First-principles data

According to DD-RSH-CAM, Ru on La's site in rhombohedral LaAlO3 in R-3c (remark: a further charge may be stable; a charge may not be stable) has a lowest charge state that is stable of -3 e.
At the r2SCAN level, platinum on the titanium sublattice at the γ_us configuration for (10-10) slip by 1/3[-12-10] in Ti in P63/mmc (remark: this method probably overstates the magnetism) shows a magnetic moment of Pt at the site nearest the fault plane of 0.04 μB and a local magnetic moment on Pt in the bulk-like region away from the fault of 0.00 μB.
At the harmonic transition-state theory on rev-vdW-DF2 level, CHCC(ads) → CHC(ads) + C(ads) on mixed-terminated (Hf/N) HfN(100) (remark: this method missed its lab check on barriers; the barrier may be too low, as DFT didn't follow the whole path; a much lower path may exist) shows a log₁₀ of the forward rate constant k_f (s⁻¹) at 200 °C of -8.0, a log₁₀ of the forward rate constant k_f (s⁻¹) at 300 °C of -4.4, a log₁₀ of the forward rate constant k_f (s⁻¹) at 400 °C of -1.8 and a log10 of the reverse rate constant in s⁻¹ at 300 °C, per site at unit coverages of 4.8.
According to r2SCAN, Ag interstitial in a-InGaZnO4 (defect charge +1, ensemble average over cells) (remark: a learned potential made the glass) has a q_Bader(Ag) at the starting point of migration of 0.60 e, an initial-state total magnetic moment for migration of 0.0 μB, a nearest-neighbour distance of Ag in the initial state of migration of 2.23 Å and a network deformation energy of the glass in the initial configuration of the diffusion hop of 0.76 eV.
According to LAK on r2SCAN geometries, a Zn atom (bonded to 4 O; 2.60 Å from the defect) at an O vacancy (charge +2; the missing O was bonded to 4 Zn; nearest metals Zn at 2.2 Å, Zn at 2.5 Å, Zn at 2.6 Å, Ga at 3.3 Å and Ga at 3.6 Å) in In-Ga-Zn oxide (amorphous, 1:1:2 metal atomic ratio) (remark: such values missed their lab check; a learned potential made the glass) has a zinc-67 quadrupolar coupling C_Q of 28.0 MHz.
At the r2SCAN-D4/SMD//B3LYP-D4 level, the reaction of HF with Al(OH)2(H2O)–PH2 (model compound for AlP) that cleaves the Al–P linkage in aqueous solution (1 M etchant, 3 more waters treated explicitly, bond from the metal to the incoming group forms first) (remark: this method missed its lab check; the change with temperature is unreliable; the metal has fewer neighbors than in many solids, so may react far more easily than its film; the metal may hold too few waters; ωB97M-V's barriers on metals are below measured ones) shows a lg(k/s⁻¹) per bond from Eyring theory at 80 °C and c(etchant) = 1 mol/L of 7.3.
At the ωB97M-V/C-PCM//B3LYP-D4 level, OH⁻ attack on the Si-Si bond of Si(OH)3-SiH2BH3⁻ in water (cluster model of B-doped silicon) (explicit solvation by 3 further H2O, 1 mol dm⁻³ etchant, associative mechanism as an alternative to the lowest route found) (remark: this method missed its lab check; continuum solvation is poor at so high a charge) shows a Gibbs free energy barrier at 25 °C (largest rise from the reactants or any preceding minimum) of 79.4 kJ mol⁻¹.
At the RPBE ΔSCF on r2SCAN+rVV10 geometries level, a C atom (bonded to 3 H and N; one of 4 alike) of intact adsorbed W(NtBu)2(NMe2)2 on clean (010) face of orthorhombic NiSi (Pnma, shortest axis b) (surface concentration Γ = 0.44 nm⁻²) (remark: its lab check passed, but had no case like this; the thin slab distorts; the surface is metastable, as it has a lower form; partly dissociated, with a bond stretched by over 18%) shows a C 1s core-level binding energy relative to E_F (calibrated against one experimental peak) of 285.47 eV.
At the r2SCAN level, Pt migration by the vacancy mechanism in Nb2N in P-31m (on Nb's site, paired with a vacancy of Nb, rich limits set by the pure elements or spontaneous vacancies, ignoring other compounds) (remark: this method missed its lab check; diffusion in real samples may be far faster) shows a Q with thermal equilibrium vacancies (Nb-rich limit) of 5.78 eV and a Q with thermal equilibrium vacancies (N-rich limit) of 4.20 eV.
According to HSE06-D3(BJ)//r2SCAN+rVV10, the reaction O-W(NtBu)2(NMe2)* + NH2 → O-W(NtBu)2(NMeCH2)* + NH3 (hydrogen abstraction by a radical; following O-H* + W(NtBu)2(NMe2)2 → O-W(NtBu)2(NMe2)* + HNMe2; the grafted W is bonded to one O of the surface) on α-cristobalite SiO2(101) at a hydroxyl coverage of 4.9 nm⁻² (one OH per silanol Si) (computational cell spanning 1.63 nm^2) has an E_LUMO of the reacted slab vs. vacuum (any gas-phase product removed) of -2.33 eV.
According to BEEF-vdW on rev-vdW-DF2 geometries, an ordered monolayer of the amine C10H6F17N (R-NH2 → RNH2*, R = 1H,1H,2H,2H-perfluorodecyl) on clean hexagonal La2O3(0001) (molecular coverage 2.99 nm⁻², 2 per periodic cell) (remark: not checked against measurements) has a reaction energy per molecule relative to the uncoated surface and gas-phase molecules (negative = favorable) of -1.41 eV.
According to transition-state theory on RPBE with r2SCAN+rVV10's prefactor, a Ti monomer on Au(111) (remark: the same calculation in r2SCAN+rVV10 missed its lab check on barriers; the adatom is metastable, as it's lower once it enters or rearranges the surface; only a scale, as the barrier is under 3 kT) has a single-path hopping rate in the most favourable direction at 25 °C of 9.7e+11 s⁻¹, a single-path hopping rate in the most favourable direction at 100 °C of 1.2e+12 s⁻¹, a single-path hopping rate in the most favourable direction at 250 °C of 1.5e+12 s⁻¹ and a single-path hopping rate in the most favourable direction at 400 °C of 1.8e+12 s⁻¹.
At the harmonic transition-state theory on rev-vdW-DF2 level, HCOOH* → CHOH* + O*, Ru(0001), 1.9 chd nm⁻² precoverage (1.59 nm² cell, chd: 1,3-cyclohexadiene) (remark: this method missed its lab check on clean surfaces' barriers; an adsorbed state may be short-lived) shows a log10 of the reverse rate constant in s⁻¹ at 300 °C, per site at unit coverages of 1.2.
According to PBEsol, the band of the skeletal bend at C bonded to three C and Ru (mixed with the C-C stretch of CH2 bonded to two C; skeletal bend at CH bonded to two C and Ru; the lower in wavenumber of 2 such; one mode per cell) at the reacting site after the step Ru(EtCp)2 → C14H17Ru* + H* (Ru(EtCp)2 dissociates at a C-H bond of an ethyl's CH3) on clean (111) surface of iridium (slab model with a cell area of 1.0 nm²) (remark: not checked against measurements; the product may have lower forms) has an infrared intensity I_⊥ (per cell, field perpendicular to the surface plane) of 0.0 km/mol.
According to r2SCAN, a Ga atom (neighbours O at 1.85, 1.89, 1.92, 1.93 and 2.14 Å; nearest metal Ga at 2.90 Å; 6.91 Å from the defect) at an O vacancy holding one H (charge 0; as H on metal; the missing O was bonded to 2 Ga and 1 Zn; nearest metals Ga at 1.6 Å, Zn at 2.1 Å, Ga at 2.8 Å, Ga at 3.1 Å and Ga at 3.2 Å) in a-GaZnO (Ga:Zn = 5:1) (remark: not checked against measurements; a learned potential made the glass; this method's Ga and In couplings were 30 to 70% too small in two measured radicals; the isotropic part lacks core polarization; this form is never the stable one in HSE06) has a ⁶⁹Ga isotropic HFC constant of 109 MHz, a ⁶⁹Ga principal HFCC (smallest in magnitude) of 106 MHz, an intermediate-magnitude ⁶⁹Ga A-tensor principal component of 107 MHz and a largest-magnitude principal value of the ⁶⁹Ga hyperfine tensor of 115 MHz.
According to PBEsol (partly with r2SCAN force constants) + T-matrix and Boltzmann transport, Mo on Si's site in 4H-SiC in P63mc (4H polytype, quasi-cubic (k) Si site, charge +1, 1 unpaired electron, no free-carrier scattering, averaged over directions) (remark: the same calculation in r2SCAN missed its lab check on dopants that give free carriers; the defect's scattering is probably a little low; leaves out scattering by the defect's spin or reorientation; rough, as it's largely extrapolated to long waves; rough, as its electronic state depends on the k-points; the force constants are rough; sensitive to a small gap between the defect's levels) has a lattice part of the thermal conductivity at 300 K with 1 × 10²¹ defects per cm³ of 53.6 W/mK.
According to PBEsol on r2SCAN geometries, one impact of a neutral 25 eV Ar atom on AlN(0001) terminated by NH2 on 75 % and NH3 on 25 % of the top-layer Al atoms (incident along the normal, on a line that passes 0.88 Å from H 0.5 Å above the top and 0.77 Å from H 0.3 Å above the top, slab at 0 K, at the moment of the greatest force on the projectile) (remark: not checked against measurements; one trajectory, not a mean) has a potential energy referenced to the undisturbed surface and a distant projectile of 8.67 eV.
At the PBEsol level, P on Al's site near Al on Ru's site in RuAl in Pm-3m (remark: not checked against measurements; may not be converged with the cell's size) shows a ΔE_f relative to substitutional P on the Ru sublattice of -1.33 eV.
At the rev-vdW-DF2 level, *SiI3OCH(CH3)2 → *SiI2OCH(CH3)2 + *I on the Si/Ti-terminated Ti5Si3(0001) facet (remark: this method missed its lab check; the program warned about an electronic state; an adsorbate has partly split; it probably has a faster way to split) shows a transition-state energy relative to the adsorbed reactant of 0.10 eV.
At the r2SCAN+rVV10 level, a wurtzite-type Al0.67Sc0.33N(0001) capacitor with Ta-terminated TaN(111) electrodes at zero bias (8 cation planes thick, ordered alloy with zigzag chains of the rarer cation, rock-salt TaN strained to fit the film, abrupt single-domain model, polarized from bottom to top, with one N vacancy in the outermost layer at the bottom interface, one per 55 Å², neutral cell) (remark: not checked against measurements; the electrode is strained by up to 5.4%; an electrode reconstructed) shows a vacancy creation energy referred to N2 at 0 K, with no correction of 3.21 eV, a net electrons gained by the bottom electrode's host atoms from the defect (QTAIM) of 0.85 and a ΔN_e (Bader, defect to top electrode's own atoms) of 0.00.
According to r2SCAN+rVV10, rock salt GaN with Zn on 37.5% of the cation sites and W on 12.5% of the cation sites (stress-free, one quasi-random Ga24Zn18W6N48 cell) (remark: this method missed its lab check; a structure has almost no gap, so the k-mesh may be too coarse) has a ΔE relative to wurtzite of 462.1 meV per formula unit.
According to PBEsol ΔSCF on r2SCAN+rVV10 geometries, a C atom (in C4H13N2OZr; bonded to 3 H and N; one of 4 alike) of the adsorbed product of the step O-Zr(NMe2)3* + H2O → O-Zr(NMe2)2(OH)* + HNMe2 (earlier: Zr(NMe2)4 binds at O-H and loses NMe2 as HNMe2) on hydroxylated m-HfO2(-111) with terminal and bridging OH coverages of 2.3 and 2.3 nm⁻² (surface concentration Γ = 0.76 nm⁻²) (remark: its lab check passed, but had no case like this; the product may have lower forms) has a C 1s binding energy (referenced to the vacuum level of the adsorbate-free surface, calibrated to one measured line) of 290.23 eV.
At the r2SCAN+rVV10 level, ZrCl4 adsorbed on monolayer MoSe2 (freestanding) (intact molecule, surface coverage 0.66 nm^-2) (remark: not checked against measurements) shows an E_slab+ads − E_slab − E_ads,free of -0.46 eV.
At the HSE06 level, Bi on Si's site next to interstitial Si in diamond cubic Si in Fd-3m (charge 0, spin 1/2, about Cs symmetry, nucleus: Bi with 5 Si at 2.53 to 3.06 Å, part of the defect and with the most spin) shows a site spin magnetisation (Voronoi-cell integration) of 0.396 electrons, a net s-electron spin within the atom's projector augmented-wave sphere of 0.002 electrons and a net p-electron spin within the atom's projector augmented-wave sphere of 0.245 electrons.
According to r2SCAN+rVV10, anatase TiO2 with 3 B for Ti and 1 interstitial B in 16 formula units (lowest arrangement found, stress-free, space group P1) (remark: not checked against measurements) has a B-site ECoN of 3.2 and a max. O displacement from ideal site of 0.89 Å.
At the transition-state theory on r2SCAN+rVV10 level, the reaction Si-O + HCl → Si-Cl + H-O of one molecule with one Si-O bond in amorphous SiOCN with 11% H (modelled as Si40O40N18C10H14) (at one 1.66 Å bond picked as typical, with the attacked Si bonded to 2 O, 1 N and 1 C, and the leaving O to 2 Si at an angle of 120° to the bond) (remark: not checked against measurements; the glass is a bond-switching model; the highest of 2 saddles; rough, as the saddle's unstable mode wasn't resolved; no tunnelling or back reaction) shows a base-10 logarithm of the ZPE-inclusive rate prefactor in s⁻¹ at 900 °C of 12.2.
At the optB88-vdW//rev-vdW-DF2 level, the reaction Ni(CH2CHCH2)2* → Ni(CH2CHCH2)* + CH2CHCH2* on Ni-terminated δ-Ni2Si(100) (axes b < a < c) precovered with 4.8 I per nm² (periodic surface cell of 1.05 square nanometres) (remark: the same calculation in rev-vdW-DF2 missed its lab check on clean surfaces' barriers; the layer rearranges into a higher form than its reference, and a lower one may exist; it binds differently on the clean surface) shows a difference in gas-referenced transition-state energy between the covered and clean surfaces (covered − clean) of 1.92 eV.
According to LAK on r2SCAN geometries, a Ga atom (bonded to 6 O; 3.72 Å from the defect) at an O vacancy holding one H (charge +1; as H on metal; the missing O was bonded to 2 In and 2 Ga; nearest metals In at 1.9 Å, Ga at 2.0 Å, In at 2.1 Å, Ga at 2.9 Å and Ga at 3.6 Å) in amorphous In-Ga oxide (In:Ga = 2:1) (remark: such values missed their lab check; a learned potential made the glass; includes a lasting rearrangement of the glass) has a nuclear quadrupole coupling constant C_Q of ⁷¹Ga of 23.9 MHz.
According to DD-PBE0, oxygen interstitial defect in amorphous In-Ga-Zn oxide of metal composition In:Ga:Zn = 10:1:1 (remark: a learned potential made the glass; not checked against measurements; it may sooner change its charge at most sites; a lower hop is often missed) has a standard deviation over sites of the lowest single-hop barrier (charge -2, the spare oxide ion moves on) of 0.32 eV and a standard deviation over sites of the lowest single-hop barrier (charge 0, the O-O bond passes to another pair of O) of 0.34 eV.
According to r2SCAN, the (10-10) surface of Pd2Al3 in P-3m1 (D513 structure, 18.2 Å slab, cut between atomic planes 1.22 Å apart, with Al outermost on one side and Pd and Al on the other, reconstructed in a cell of 5.16 × 8.43 Å, on the side cut with Pd and Al outermost, for the Al atom 0.13 Å below the outermost atom) has a Bader charge of 1.49 e and a d_min(Al-Pd) of 2.512 Å.
According to HSE06, the (B_Be–F_O) defect complex in wurtzite BeO (lowest-energy configuration for each charge state) (remark: not checked against measurements) has an ε(0/-1) − E_VBM at ΔV/V = -1.5% (hydrostatic) of 7.825 eV, an ε(0/-1) − E_VBM at ΔV/V = +1.5% (hydrostatic) of 7.594 eV, an ε(0/-1) − E_VBM at -2% biaxial (001) strain of 7.937 eV, an ε(0/-1) − E_VBM at +2% biaxial (001) strain of 7.288 eV, a CTL (0/-1) from the valence band edge at -1% strain, [100] uniaxial loading, most favourable orientation of 7.824 eV and a CTL (0/-1) from the valence band edge at +1% strain, [100] uniaxial loading, most favourable orientation of 7.695 eV.
At the collision-limit rate theory on PW6B95-D3(BJ)//ωB97X-D3(BJ) level, the protolytic elimination of HBr from ScH2Br + H2 to form ScH3 in the gas phase (remark: the same calculation in ωB97M-V missed its lab check on rates; no saddle was found, and the real rate may be far lower) shows a log10 of an upper limit on the rate constant (cm³ molecule⁻¹ s⁻¹) at 100 °C in the high-pressure limit of -40.2, a log10 of an upper limit on the rate constant (cm³ molecule⁻¹ s⁻¹) at 200 °C in the high-pressure limit of -33.6, a log10 of an upper limit on the rate constant (cm³ molecule⁻¹ s⁻¹) at 300 °C in the high-pressure limit of -29.3 and a log10 of an upper limit on the rate constant (cm³ molecule⁻¹ s⁻¹) at 400 °C in the high-pressure limit of -26.2.